Simulation summary

Within PBEsol, Zn3CdHg6S4Te6 (Pm) (remark: doubtful: the cell and its end members may not have kept one structure) is found to have an energy of mixing from Cd2Hg3S2Te3 and Zn2Hg3S2Te3 in the R3m structure of 10.15 meV/atom. Within PBEsol, monoclinic ZnCdHg3S2Te3 (#6) is found to have an energy of mixing from Cd2Hg3S2Te3 and Zn2Hg3S2Te3 in the R3m structure of -1.551 meV/atom. ZnCd3Hg6S4Te6 (Pm) was studied in r2SCAN, where its energy of mixing from Cd2Hg3S2Te3 and Zn2Hg3S2Te3 in the R3m structure equals -8.973 meV/atom.